Within HSE06, an Ag_Si center in α-quartz silica [P3₂21] (charge -2, spin 1/2, about C2 symmetry, nucleus: O with 2 Si at 1.59 to 1.64 Å, 4.67 Å from the atom with the most spin, mean of 2 alike) is found to have an a_iso(¹⁷O) of -3.30 MHz, an A_dip(¹⁷O) (A∥ = A_iso + 2A_dip) of -0.54 MHz, a ¹⁷O CQ of -5.27 MHz, a η_EFG of 0.24, an integrated spin magnetization in the atom's Voronoi volume of 0.003 electrons and a p-orbital spin population in the atom's PAW sphere of 0.002 electrons.
A P_Hf center in monoclinic hafnium oxide [P2₁/c] (charge 0, spin 1/2, about C1 symmetry, nucleus: O with 1 P at 1.59 Å and 2 Hf at 2.19 to 2.22 Å, 1.59 Å from the atom with the most spin) was studied in PBEsol on HSE06 geometries (remark: this charge is never the stable one), where its a_iso(¹⁷O) equals -19.3 MHz, its A_dip(¹⁷O) (A∥ = A_iso + 2A_dip) equals -13.0 MHz, its ¹⁷O CQ equals -4.79 MHz and its integrated spin magnetization in the atom's Voronoi volume equals 0.073 electrons.